(110) B3 BeTe surface, film 9.9 angstroms in thickness
functional: LAK
remark: doubtful: it includes the strain energy of another functional's geometry
γ_surf: 0.44 J/m^2

ScIn3C3 [P-6m2], (11-20) surface, 7.6 Å film
functional: r²SCAN
γ_surf: -0.19 J/m^2

Ta3B4 [Immm], (010) surface, 4.9 Å film
functional: PET-MAD-S 1.6 (machine-learned potential)
γ_surf: 3.95 J/m^2

(110) Fe3Si surface [Fm-3m, cubic], film 7.9 angstroms in thickness
functional: MACE-MPA-0 (machine-learned potential)
γ_surf: 2.16 J/m^2

(100) KH2N surface [P42/ncm, tetragonal], film 9.9 angstroms in thickness
functional: PBEsol+D3
remark: doubtful: it includes the strain energy of another functional's geometry
γ_surf: 0.35 J/m^2

(010) Fe3CoNi2 surface [C2/m, monoclinic], film 7.2 angstroms in thickness
functional: r²SCAN
remark: doubtful: it includes the strain energy of another functional's geometry
γ_surf: 2.49 J/m^2

(11-20) GeSiCSn surface [R3m, rhombohedral], film 3.7 angstroms in thickness
functional: PET-OMAD-S (machine-learned potential)
γ_surf: 1.01 J/m^2

(11-20) CoNiCu2Al6 surface [P3m1, trigonal], film 4.0 angstroms in thickness
functional: LDA
remark: doubtful: it includes the strain energy of another functional's geometry
γ_surf: 1.80 J/m^2

(100) GeC3 surface [Imm2, orthorhombic], film 5.7 angstroms in thickness
functional: PET-OMat-S (machine-learned potential)
γ_surf: 0.70 J/m^2

(110) BaFe2S3 surface [Cmcm, orthorhombic], film 6.8 angstroms in thickness
functional: MACE-MPA-0 (machine-learned potential)
γ_surf: 0.31 J/m^2

(110) Fe2Co3Al surface [P4/mmm, tetragonal], film 8.1 angstroms in thickness
functional: PBE
γ_surf: 2.17 J/m^2

(001) MnP-type NiSi surface, film 8.3 angstroms in thickness
functional: SevenNet-l3i5 (machine-learned potential)
γ_surf: 1.65 J/m^2

(10-10) 211 MAX phase Nb2AlC surface, film 8.1 angstroms in thickness
functional: PBE
γ_surf: 2.78 J/m^2

(010) InGa2Sb3 surface [Imm2, orthorhombic], film 6.7 angstroms in thickness
functional: PBE+D3(BJ)
remark: doubtful: it includes the strain energy of another functional's geometry
γ_surf: 0.62 J/m^2

rutile GeO2 [P42/mnm], (100) surface, 13.3 Å film
functional: PBE+D3(BJ)
remark: doubtful: it includes the strain energy of another functional's geometry
γ_surf: 1.18 J/m^2

(11-20) Sn3SSeTe surface [P3m1, trigonal], film 8.5 angstroms in thickness
functional: r²SCAN
γ_surf: 0.14 J/m^2

(100) InGaAlAs3 surface [Imm2, orthorhombic], film 8.2 angstroms in thickness
functional: PBEsol
γ_surf: 0.66 J/m^2

(11-20) CdHgZnS3 surface [P3m1, trigonal], film 8.2 angstroms in thickness
functional: PBE
γ_surf: 0.23 J/m^2

(11-20) WSi3C4 surface [P3m1, trigonal], film 7.8 angstroms in thickness
functional: WC
remark: doubtful: it includes the strain energy of another functional's geometry
γ_surf: 2.50 J/m^2

(11-20) ZnSiSb2 surface [P3m1, trigonal], film 4.3 angstroms in thickness
functional: LDA
γ_surf: 0.53 J/m^2

(001) BaFe2Se3 surface [Pnma, orthorhombic], film 4.5 angstroms in thickness
functional: PBEsol
remark: not the ground state
γ_surf: 0.60 J/m^2

(010) InGa4P3As2 surface [Cm, monoclinic], film 4.0 angstroms in thickness
functional: LDA
remark: doubtful: it includes the strain energy of another functional's geometry
γ_surf: 0.69 J/m^2

Sr2GaTaO6 [I4/m], (100) surface, 11.1 Å film
functional: MACE-MPA-0+D3(BJ) (machine-learned potential)
γ_surf: 1.44 J/m^2

(110) LaIrP surface [I41md, tetragonal], film 5.8 angstroms in thickness
functional: PBEsol
γ_surf: 1.23 J/m^2

(100) Pb4SnSeTe4 surface [Imm2, orthorhombic], film 4.6 angstroms in thickness
functional: revPBE
remark: doubtful: it includes the strain energy of another functional's geometry
γ_surf: 0.12 J/m^2

B33 ZrNi [Cmcm], (110) surface, 9.3 Å film
functional: EAM (force field)
γ_surf: 2.37 J/m^2

TiMoN2 [P-3m1], (10-10) surface, 7.4 Å film
functional: LDA
remark: doubtful: it includes the strain energy of another functional's geometry
γ_surf: 2.65 J/m^2

(11-20) 2H-ScCuO2 surface, film 4.8 angstroms in thickness
functional: MACE-MPA-0 (machine-learned potential)
γ_surf: 1.12 J/m^2

(10-11) SrZn2Sb2 surface [P-3m1, trigonal], film 13.8 angstroms in thickness
functional: PET-OMat-S (machine-learned potential)
γ_surf: 0.45 J/m^2

(001) PdSi surface [Pmmn, orthorhombic], film 20.0 angstroms in thickness
functional: WC
remark: doubtful: it includes the strain energy of another functional's geometry
γ_surf: 1.20 J/m^2

TaTiRu2 [P4/mmm], (110) surface, 4.4 Å film
functional: PBEsol
remark: doubtful: it includes the strain energy of another functional's geometry
γ_surf: 2.45 J/m^2

InGaAsBi [R3m], (11-20) surface, 6.7 Å film
functional: PBE
γ_surf: 0.38 J/m^2